Simulation summary

- NbTa2C2Si [No. 107], constrained to the Ta2VC2Si lattice: HSE06 computed band gap 0.00 eV
- Pt4SnS3Se7 [No. 156]: GFN1-xTB (tight binding) computed band gap 0.00 eV
- TiLi2N2 [No. 164], constrained to the Li2HfN2 lattice: r²SCAN0 computed band gap 3.01 eV
- Ca5AsP7 [Cm]: HSE06 computed band gap 1.81 eV
- BeCN2 [No. 122]: DD-RSH-CAM computed band gap 7.35 eV
- CuNiSb2 [No. 164], under biaxial strain of +1% in the (11-20) plane: HSEsol computed band gap 0.00 eV
- GaHI [No. 71]: HSE06 computed band gap 2.51 eV
- W3NbPt4 [No. 139]: r²SCAN+D3(BJ) computed band gap 0.00 eV